Calculated properties

Within DFT-PBEsol, NbAg (No. 123) (using the NbRu cell parameters) is found to have a density of states within about 0.2 eV of the Fermi level of 1.043 states/eV per atom, an elastic constant C11 of 207.3 GPa, an elastic constant C12 of 247.7 GPa, an elastic constant C13 of 320.4 GPa, an elastic constant C33 of 246.3 GPa and an elastic constant C44 of 134.7 GPa.